Simulation summary

Tc on Zr's site in monoclinic ZrO2 (P21/c) (charge -1, spin 1, about C1 symmetry, nucleus: Zr with 7 O at 2.05 to 2.27 Å, 3.18 Å from the atom with the most spin) was studied in PBEsol on HSE06 geometries (remark: hardly checked against measurements for such a metal; the isotropic part is numerically unsure by about 3 MHz; the isotropic part lacks core polarization), where its isotropic hyperfine parameter a for zirconium-91 equals -8.83 MHz.